DFT results

With DFT (r2SCAN), we obtain for one impact of a neutral 25 eV Xe atom on initially clean buckled-dimer Si(100)-p(2×2) with 10.2 Cl atoms added per nm² (incident along the normal, aimed at a point 0.1 Å from the highest Si atom, on a line that passes 1.85 Å from Cl 1.0 Å above the top and 0.10 Å from Si at the top, slab at 0 K, at the moment of the greatest force on the projectile) (remark: not checked against measurements; one trajectory, not a mean) an E_pot − E_pot(slab at rest, projectile at ∞) of 9.96 eV.